Simulation summary

FeBaSi4O10 (No. 18)
functional: r2SCAN+U and HSE06
ε_inf: 2.59
ε0 − ε∞: 4.92
n: 1.61
n_max − n_min: 0.013
normal-incidence reflectivity from ε∞: 0.054
electronic dipole polarizability: 18.7 Å³ per formula unit
experimental value: FeBaSi4O10 (gillespite, P4/ncc): refractive index 1.62 (at 589 nm, in the basal plane, synthetic), size of the birefringence 0.002 (single crystal, at 589 nm)

Al2AuCuTe4 (No. 82)
functional: r2SCAN and r2SCAN+rVV10
ε_inf: 9.37
ε0 − ε∞: 1.94
n: 3.06
n_max − n_min: 0.028
normal-incidence reflectivity from ε∞: 0.258
electronic dipole polarizability: 39.7 Å³ per formula unit